Simulation summary

Within optB88-vdW//rev-vdW-DF2, the reaction Al(MeCp)Cl* → AlCl* + (MeCp)* on Al/Sc-terminated Al3Sc(111) (remark: this method puts whole depositions too far uphill) is found to have an energy of reaction with all species adsorbed separately of -0.48 eV.
wurtzite AlN with Ca on 16.7% of the cation sites and Si on 16.7% of the cation sites ((0001) film at 0% biaxial strain, one quasi-random Al32Ca8Si8N48 cell) was studied in r²SCAN+rVV10, where its effective CN of N equals 3.3 and its average length of bonds to N equals 1.869 Å.
wurtzite Al0.75Sc0.25N with Lu on 12.5% of the cation sites (stress-free, one quasi-random Al30Sc12Lu6N48 cell, single domain) was studied in HSE06 (remark: the same calculation in r2SCAN+rVV10 missed its lab check), where its d33 equals 26.0 pm/V, its d31 equals -9.5 pm/V, its d15 equals -2.3 pm/V and its effective thin-film piezoelectric constant d33,f, clamped in plane, along c equals 13.35 pm/V.
An ordered monolayer of the silanetriol C8H20O3Si (O-H* + R-Si(OH)3 → O-Si(OH)2R* + H2O, R = octyl) on OH/NH-terminated β-Si3N4(0001) (6.0 and 6.0 nm⁻², respectively) (4 molecules per nm², 2 per cell) was studied in rev-vdW-DF2 (remark: this kind of calculation missed its lab check; such tilts were far too large; the silanes aren't cross-linked), where its average inclination of the tails to the substrate normal equals 33 °.
A freestanding 1.11 nm (111) film of Ir (No. 225) (5 atomic layers, with 7.8 O atoms/nm² adsorbed in an ordered layer on the top face, 300 K, current along [10-1]) was studied in RPBE on rescaled r²SCAN geometries (remark: not checked against measurements), where its width-normalized ballistic conductance equals 21.2 G₀/nm, its ballistic conductance per unit area equals 1.47 ×10¹⁵ S/m², its ballistic conductance per unit area normalised by its bulk value equals 0.736, its relative conductivity σ/σ_bulk (constant-τ approximation, same τ for both) equals 0.485 and its ballistic conductance relative to the clean film along the same crystal direction equals 0.817.
Within LC-ωPBE-D3(BJ)/SMD//B3LYP-D4, Si–O bond cleavage in Si(OH)3-OSi(OH)3 (a cluster model of SiO2) by HF together with H3O⁺ in aqueous solution (3 further explicit waters, etchant at 1 mol/L, its parts already together, an alternative to the lowest path found, associative path) (remark: this method missed its lab check) is found to have a Gibbs free energy barrier at 25 °C (largest rise from the reactants or any preceding minimum) of 64.0 kJ/mol.
A surface Si atom (bonded to H, 3 Co and 3 Si, and to Si of the adsorbate; 0.1 Å below the adsorbate-free surface's top heavy atom) beside reacted SiH3Cl (split into SiH3 (on Co and Si) and Cl (on Co and Si)) on bare CoSi2(111), ending in a Si-Co-Si trilayer (coverage 0.91 per nm²) was studied in r²SCAN on r²SCAN+rVV10 geometries (remark: other products may be lower), where its Bader charge on Si in the ground state equals 0.86 e and its final-state Bader charge of Si, including the core-hole charge equals -0.19 e.
a Ga dangling bond (back-bonds to two As and one O) near Al2O3 on In0.5Ga0.5As(001) with a cation-terminated surface (0.5 Å into the In0.5Ga0.5As from interface 2, the lower cation-terminated (001) face of In0.5Ga0.5As against Al2O3, total charge 0, reaction: Ga-H → bare Ga + H in a nearby bond) was studied in r²SCAN + transition-state theory with a kT/h prefactor (remark: one path at one site in one model; the bonds that change differ from those named; the products have a lower arrangement; not checked against measurements), where its zero-point-corrected log10 of the reverse reaction rate in s⁻¹ at 125 °C equals 10.8 and its zero-point-corrected log10 of the reverse reaction rate in s⁻¹ at 400 °C equals 11.9.
Within r²SCAN, an O atom (bonded to 1 In, 1 Ga and 2 Zn; 3.55 Å from the defect) at an O vacancy holding one H (charge +1; as H on metal; the missing O was bonded to 1 In and 3 Ga; nearest metals Ga at 2.0 Å, Ga at 2.3 Å, Ga at 2.4 Å, In at 2.5 Å and Ga at 3.7 Å) in amorphous form of InGaZnO4 (remark: such values missed their lab check; a learned potential made the glass) is found to have a ¹⁷O quadrupolar coupling constant C_Q of 3.71 MHz and an EFG asymmetry parameter η of 0.40.
12.5 cat.% Y-doped monoclinic (P21/c) ZrO2 with charge-compensating vacancies on 3.12% of the oxygen sites and the dopants filling consecutive cation planes perpendicular to the c axis of the polar phase (stress-free, Zr28Y4O62 cell) was studied in r²SCAN, where its mean static relative permittivity at constant strain equals 19.3, its average high-frequency dielectric constant ε∞ equals 4.66, its smallest principal static relative permittivity, strain-clamped equals 16.3, its intermediate principal clamped static permittivity ε^S equals 20.0 and its highest principal component of the static clamped-strain permittivity equals 21.5.
Within rev-vdW-DF2, Ni in place of one Si atom 1.9 Å below the Si-terminated PtSi(011) surface (axes b < a < c) (remark: metastable, as a structure with a displaced host atom lies lower) is found to have a height of Ni relative to the top atomic plane of the clean surface of -2.01 Å, an off-centre displacement of the nickel atom of 0.29 Å, a closest nickel–silicon contact distance of 2.26 Å, a closest nickel–platinum contact distance of 2.55 Å, a Ni Bader charge of -0.03 e and a greatest distance moved by a host atom of 0.59 Å.
Within r²SCAN+rVV10, orthorhombic antipolar Hf0.5Zr0.5O2 (space group No. 61, Pbca) containing strontium on 9.38% of its cation sites and charge-balancing oxygen vacancies on 4.69% of its O sites (stress-free, one quasi-random Zr15Hf14Sr3O61 cell) (remark: not checked against measurements) is found to have a shortest pseudocubic lattice parameter of 5.047 Å, an intermediate-length cell edge in the pseudocubic setting of 5.154 Å and a pseudocubic long-axis length of 5.279 Å.
the oxygen vacancy near the interface between nitrided SiO2 and the polar faces of 4H-SiC (1.5 Å into the amorphous SiO2 from interface 2, the C face, (000-1), of 4H-SiC against nitrided SiO2, at a site bonded to 2 Si) was studied in TASK (remark: one site in one model; the same calculation in HSE06 missed its lab check), where its thermodynamic transition level ε(+2/0) relative to the 4H-SiC valence band maximum equals 0.36 eV.
the gas-phase dissociative electron attachment e⁻ + AlMe(SH) → Al(SH) + CH3⁻ was studied in CCSD(T)//ωB97X-D3(BJ) (remark: not checked against measurements), where its thermochemical threshold at 0 K equals 1.61 eV.
Within HSE06 on r²SCAN geometries, an O atom (bonded to 1 In, 2 Ga and 1 Zn at 1.87 to 2.63 Å) in amorphous 3:1:2 indium-gallium-zinc oxide (defect-free, quenched sample 4) (remark: such values missed their lab check; a learned potential made the glass) is found to have a ¹⁷O quadrupolar coupling constant C_Q of 4.40 MHz.
the boron–silver neutral-atom pair in isolation (lowest electronic state found, spin-unrestricted) was studied in scalar-relativistic r²SCAN, where its difference between the numbers of majority- and minority-spin electrons at 1.5 Å equals 0.00, its difference between the numbers of majority- and minority-spin electrons at 1.6 Å equals 0.00 and its difference between the numbers of majority- and minority-spin electrons at 1.8 Å equals 0.00.
Within transition-state theory on rev-vdW-DF2//r²SCAN+rVV10, dichlorobis(cyclopentadienyl)hafnium adsorbed on a full inhibitor layer of aniline (bound by aniline → C6H6N* + ½ H2; 2.0 per nm²) on bare W(110) (1.48 nm² cell) (remark: not checked against measurements; with estimated vibrations) is found to have an Arrhenius parameter Ea of molecular desorption at 250 °C of 0.93 eV, a log10 of the rate constant for non-dissociative desorption in s⁻¹ at 150 °C of 7.7, a log10 of the rate constant for non-dissociative desorption in s⁻¹ at 250 °C of 9.8 and a log10 of the rate constant for non-dissociative desorption in s⁻¹ at 350 °C of 11.3.
Within r²SCAN-D4/SMD//B3LYP-D4, Si–Si bond oxidation in Si(SiH3)(OH)2-SiH3 (Si cluster model) by aqueous HO2⁻ (3 further explicit waters, etchant at 1 mol/L, multistep oxidation) (remark: this method missed its lab check) is found to have a ΔG of the reactant complex vs. separated reactants (25 °C) of -23.1 kJ/mol, a relative Gibbs energy of TS1 (Si-O formation, 25 °C, separated reactants taken as zero) of 11.3 kJ/mol, a Gibbs free energy change for forming the intermediate adduct from the separated reactants at 25 °C of -4.1 kJ/mol, a G_rel of TS2 (Si–O formation, Si–Si and O–O scission, 3 × H transfer, 25 °C, zero at isolated reactants) of -15.6 kJ/mol and a G(product complex) − G(separated reactants) at 25 °C of -556.3 kJ/mol.
Within HSE06 (partly with r²SCAN force constants) + T-matrix and Boltzmann transport, copper at an interstitial site in bixbyite In2O3 (No. 206) (charge +1, no free-carrier scattering) (remark: the same calculation in r2SCAN missed its lab check on dopants that give free carriers; the defect's scattering is probably a little low) is found to have a lattice thermal conductivity (LTC) with 1 × 10^17 defects/cm^3 at room temperature of 12.7 W m-1 K-1, a lattice thermal conductivity κL (300 K, 1e18 defects/cm³) of 12.6 W m-1 K-1, a κph (T = 300 K, n_def = 1 × 10¹⁹ cm⁻³) of 11.4 W m-1 K-1 and a κ_latt(300 K) at a defect concentration of 1×10²⁰ cm⁻³ of 7.96 W m-1 K-1.
Within RPBE, interstitial C at an asymmetric Σ75 (3 -4 0)/(2 -11 10) GB in fcc Cu, 52.2° (site ranked 64 of 70 from the most stable by a learned potential, 1.04 solute atoms per nm²) (remark: not checked against measurements; may depend on the cell's size) is found to have an E_seg relative to the most stable site in bulk Cu (negative if bound) of -0.12 eV.
an isolated slab with 6 metal-atom layers built from bulk antipolar Pbca HfO2 in the (100) orientation (indexed on a 10.0 × 5.2 × 5.0 Å cell, with 2 × (O replaced by 2 F) on each face per 26 Å² cell) was studied in r²SCAN on r²SCAN+rVV10 geometries (remark: not checked against measurements), where its E_surf (mean of both faces, relative to the crystal and free HF and H2O at 0 K) equals -1.12 J m-2, its energy above the monoclinic bulk (space group P21/c), with HF and H2O referenced to the free molecules at 0 K equals -261.5 meV per cation, its parent-crystal ΔE vs. bulk monoclinic (P21/c) equals 44.1 meV per cation, its reaction energy relative to the bare film per O replaced by 2 F, consuming HF and releasing H2O (negative if favorable) equals -2.650 eV and its magnitude of the vacuum-level offset between the two faces equals 0.00 eV.
Within r²SCAN+rVV10, a shorted capacitor of polar (Pca21) Hf0.5Zr0.5O2 (001) between Ir(111) electrodes (8 cation planes thick, ordered alloy, fcc Ir strained to fit the film, abrupt single-domain model, polarization counted from cubic fluorite, planes counted from the interface that the polarization points away from) (remark: not checked against measurements; the electrode is strained by up to 6.7%) is found to have an average Bader charge of the cations in cation plane 7 of 2.67 e and an average Bader charge of the cations in cation plane 8 of 2.50 e.
bismuth copper sulfide (Bi7Cu4S12) (No. 12) (r2SCAN structure, axes b < c < a) was studied in LAK + Boltzmann transport with a constant mean free path (remark: the same calculation in r2SCAN missed its lab check; so anisotropic that a polycrystal's value can lie far from the mean), where its apparent carrier concentration from the magnitude of the mean Hall coefficient at 295 K equals 0.0553 ×10²² cm⁻³ and its Hall mobility per nm of mean free path at 295 K equals 12.9 cm2/V·s.
A defect pair of a substitutional antimony dopant and a substitutional selenium dopant in c-Si (net spin 0 μB at charge +1 and 1 μB at charge 0) was studied in r²SCAN (remark: it has rearranged away from the named sites; depends on the cell's size; from an extrapolated curve; such barriers missed their lab check, and real ones can be far lower), where its Eb,n (classical, CC diagram, q = +1 before capture) equals 0.03 eV.
An O atom (bonded to 3 In and 1 Ga; 2.85 Å from the defect) at interstitial H (charge +1; as a hydroxyl; nearest metals In at 2.4 Å, In at 2.5 Å, In at 2.6 Å, Ga at 3.1 Å and In at 3.1 Å) in amorphous 3:1:1 indium-gallium-zinc oxide was studied in HSE06 on r²SCAN geometries (remark: such values missed their lab check; a learned potential made the glass; the sign means little, as η is near 1), where its ¹⁷O quadrupolar coupling constant C_Q equals 1.53 MHz.
the gas-phase reaction SiCl(OMe)3 → Si(OMe)3 + Cl was studied in a collision-limit estimate on ωB97M-V//PBE0-D3(BJ) (remark: not checked against measurements), where its log10 of the upper-bound first-order rate constant (s⁻¹) in the high-pressure limit at 200 °C equals -39.1, its log10 of the upper-bound first-order rate constant (s⁻¹) in the high-pressure limit at 300 °C equals -29.3 and its log10 of the upper-bound first-order rate constant (s⁻¹) in the high-pressure limit at 400 °C equals -22.3.
Within r²SCAN+rVV10, HfCp2Me2 adsorbed on hydroxylated α-Al2O3(0001), with 15.3 bridging OH per nm² (coverage 0.73 per nm², intact) is found to have a surface preparation energy (distortion to the adsorption geometry) of 0.04 eV, an adsorbate deformation energy of 0.02 eV, an interaction energy between the deformed adsorbate and the deformed surface of -0.98 eV and a nonlocal vdW term of the adsorption energy of -0.53 eV.
EtOH adsorbed on bare monoclinic ZrO2(-111) (coverage 0.75 per nm², intact) was studied in RPA@PBEsol//r²SCAN+rVV10 (remark: not checked against measurements), where its ΔE_ads (negative means binding) equals -1.29 eV.
Within r²SCAN ΔSCF on r²SCAN+rVV10 geometries, an N atom (bonded to H, C and N; donating an H bond to O) of intact adsorbed 1,2,4-triazole on Mo(110) slab with a p(2×1) array of O adatoms in threefold-coordinated hollows (½ monolayer) (coverage 0.89 per nm²) (remark: not checked against measurements) is found to have a core-level N 1s binding-energy shift (relative to N bonded to H, C and N in gaseous triazole, after adding the adsorbate-free surface's work function) of -1.38 eV, an initial-state part of the N 1s shift (relative to N bonded to H, C and N in gaseous triazole, after adding the adsorbate-free surface's work function) of 1.29 eV and a final-state (screening) part of the N 1s shift (relative to N bonded to H, C and N in gaseous triazole, after adding the adsorbate-free surface's work function) of -2.67 eV.
The reaction Mo(CO)5* + H2 → Mo(CO)5(H2) (which leaves the surface) on Cu2O(100) with 5.6 bridging OH per nm² (a model of copper's native oxide), carrying the product of Mo(CO)6 → Mo(CO)5* + CO (1.43 nm² cell) was studied in rev-vdW-DF2//r²SCAN+rVV10 (remark: not checked against measurements), where its energy barrier with respect to the adsorbed state equals 0.71 eV, its apparent barrier (transition state vs. separated reactants) equals 0.63 eV and its reaction energy to the adsorbed products, relative to the separated reactants equals 0.24 eV.
the gas-phase reaction SiCl2(OMe2) → SiCl2 + Me2O was studied in ωB97M-V//PBE0-D3(BJ) (remark: not checked against measurements), where its enthalpy of bond dissociation at 298 K equals 65.1 kJ/mol, its Gibbs free energy change of the reaction at 298 K and 1 bar equals 20 kJ/mol, its Gibbs free energy change of the reaction at 500 K and 1 bar equals -11 kJ/mol and its Gibbs free energy change of the reaction at 700 K and 1 bar equals -41 kJ/mol.
the oxidative addition IrCl(CO)3(g) + Si2H6(g) → Ir(SiH3)2Cl(CO)3(g) was studied in transition-state theory with Eckart tunneling on CCSD(T)//ωB97X-D3(BJ) (remark: the same calculation in ωB97M-V missed its lab check on rates; may be far slower at low pressure; its basis overbinds saddles with such heavy atoms, so the barrier is probably too low), where its log₁₀ of the second-order rate constant (cm³ molecule⁻¹ s⁻¹) in the infinite-pressure limit at 100 °C equals -21.9, its log₁₀ of the second-order rate constant (cm³ molecule⁻¹ s⁻¹) in the infinite-pressure limit at 200 °C equals -20.4, its log₁₀ of the second-order rate constant (cm³ molecule⁻¹ s⁻¹) in the infinite-pressure limit at 300 °C equals -19.3 and its log₁₀ of the second-order rate constant (cm³ molecule⁻¹ s⁻¹) in the infinite-pressure limit at 400 °C equals -18.6.